Computed values

Formula & Space group & Case & Method & Remark & Result & measured \\
\hline
Ru$_2$SrO$_6$ & P$\bar{3}$1m & +1.5% shear strain between [1-100] and [0001] & r²SCAN & - & lowest optical phonon frequency at Γ (imaginary shown as negative) 103.2 cm-1 & - \\
ScSe & P$\bar{6}$m2 & - & HSE & - & D(E) averaged from about 0.2 eV below to about 0.2 eV above E$_F$ 1.122 states/eV per atom; average band velocity magnitude at E$_F$ 2.941 10⁵ m/s & - \\
Pt$_6$WTa & P$\bar{6}$m2 & - & GGA-PBEsol & without LO-TO splitting & highest phonon wavenumber at q = 0 (without LO–TO splitting) 195 cm-1 & - \\
AlRu$_3$W$_2$ & P4/mmm & - & r²SCAN & - & volumetric mass density 13.55 g/cm³; mean nearest-neighbour (NN) spacing 2.635 Å; unit-cell parameter a 2.903 Å; lattice constant c 10.15 Å; ⟨d$_{NN}$⟩ (W site, 14-fold coordination) 2.864 Å & - \\
IrB & I4$_1$md & - & r²SCAN & - & volume 11 Å³/atom & - \\
VLiO$_2$ & P6$_3$/mmc & - & GGA-PBEsol & without LO-TO splitting & highest phonon wavenumber at q = 0 (without LO–TO splitting) 786 cm-1 & - \\
Sc2SbSe & P4/mmm & on the lattice of Sc2AsSe & WC+SOC & - & calculated bandgap 0.0 eV & - \\
bct Si & I4/mmm & at 6 GPa & GGA-PBEsol & - & lowest optical phonon frequency at Γ (imaginary shown as negative) 108.6 cm-1 & - \\
SnMnS$_4$ & P2/m & +1.5% shear strain between [010] and [001] & HSE & - & largest atomic spin magnetic moment 3.525 μ_B & - \\
Zr$_3$Ag & I4/mmm & on the lattice of MgZr3 & r²SCAN & - & D(E) averaged from about 0.2 eV below to about 0.2 eV above E$_F$ 1.238 states/eV per atom; average band velocity magnitude at E$_F$ 2.544 10⁵ m/s; orientationally averaged unscreened plasma frequency 3.445 eV; in-plane Drude plasma frequency 3.522 eV; free-carrier plasma energy in the c direction 3.286 eV; directionally averaged resistivity–mean free path product 12.97 10⁻¹⁶ Ω m² & - \\
GaKO$_2$ & P$\bar{3}$m1 & - & DD-r2SCANH & - & calculated bandgap 6.4 eV & - \\
AgPd$_2$Zr & I4/mmm & - & EAM (force field) & without LO-TO splitting & highest phonon wavenumber at q = 0 (without LO–TO splitting) 209 cm-1 & - \\
ZnRhHf$_4$ & P4/mmm & +1% biaxial strain in the (001) plane & r2SCAN+SOC & - & volume 19 Å³/atom & - \\
Cu$_3$ZrSc$_2$ & P4/mmm & - & r²SCAN & - & ρλ along the c-axis 10.97 10⁻¹⁶ Ω m² & - \\
S & C222$_1$ & -0.75% biaxial strain in the (001) plane & r2SCAN+D3(BJ) & - & strain energy per atom 0.309 meV atom⁻¹; average of the two in-plane principal stresses (tension taken as positive) -0.176 GPa & - \\
Ag$_3$YMg$_2$ & P4/mmm & - & optB88-vdW & - & volume 20 Å³/atom & - \\
GaCdAsSe & R3m & - & MACE-MPA-0 (machine-learned potential) & - & volume 27 Å³/atom & - \\
Ge$_2$SnN$_4$ & R3m & - & PET-MAD-S 1.6 (machine-learned potential) & - & lowest optical phonon frequency at Γ (imaginary shown as negative) 129.7 cm-1; average κ$_L$ at 300 K 22.02 W/(m·K); κ$_{lat}$ ⊥ c at 300 K 20.15 W/(m·K); lattice thermal conductivity κ$_L$ along c at 300 K 25.76 W/(m·K); direction-averaged lattice contribution to the thermal conductivity at 300 K with every element isotopically pure 23.22 W/(m·K) & - \\
Al$_2$VZr & P4/mmm & - & r2SCAN+SOC & - & formation energy per atom -0.3 eV atom⁻¹ & - \\
GeSSe & I2$_1$2$_1$2$_1$ & - & WC & - & electron band mass 0.64 mₑ & - \\
ZnHgCd$_2$Se$_3$S & Pmm2 & - & r²SCAN & - & volume 26 Å³/atom & - \\
Cu$_2$WNbTa$_2$ & Cmmm & on the lattice of Ta2NbWRu2 & r2SCAN+SOC & - & calculated bandgap 0.0 eV & - \\
MgSr$_2$Ba & P4mm & - & GGA-PBEsol & - & bulk modulus K 14 GPa & - \\
o-HfO$_2$ & Pca2$_1$ & - & r²SCAN & - & lowest optical phonon frequency at Γ (imaginary shown as negative) 124.5 cm-1; average κ$_L$ at 300 K 11.47 W/(m·K); direction-averaged lattice contribution to the thermal conductivity at 300 K with every element isotopically pure 11.50 W/(m·K) & HfO2 (phase not stated): thermal conductivity 1.14 W/(m K) (298 to 698 K) \\
SnPd$_5$ & R32 & - & HSE & - & calculated bandgap 0.0 eV & - \\
VTl2F4 & I4/mmm & +1.6% biaxial strain in the (001) plane & GGA-PBEsol & - & D(E) averaged from about 0.2 eV below to about 0.2 eV above E$_F$ 0.473 states/eV per atom; spin polarization near the Fermi level 77.04 %; largest atomic spin magnetic moment 2.124 μ_B; strain energy per atom 1.835 meV atom⁻¹; average of the two in-plane principal stresses (tension taken as positive) 1.161 GPa & - \\
Sn$_3$TiSSe$_7$ & P3m1 & - & rVV10 & without LO-TO splitting & highest phonon wavenumber at q = 0 (without LO–TO splitting) 293 cm-1 & - \\
PbSnBa$_2$O$_6$ & R3 & - & GGA-PBEsol & - & bulk modulus K 94 GPa & - \\
ordered Sn$_{0.25}$Ge$_{0.125}$Si$_{0.625}$ & P3m1 & - & GGA-PBEsol & without LO-TO splitting & highest phonon wavenumber at q = 0 (without LO–TO splitting) 449 cm-1 & - \\
InY$_2$Se & R$\bar{3}$m & - & GGA-PBEsol & - & θ$_D$ from elastic constants 261.6 K & - \\
ordered Sn$_{0.5}$Ge$_{0.5}$ & Pmma & - & r²SCAN & - & calculated bandgap 0.0 eV & - \\
PtSeO$_4$ & I$\bar{4}$ & - & MACE-MPA-0 (machine-learned potential) & - & bulk modulus K 42 GPa & - \\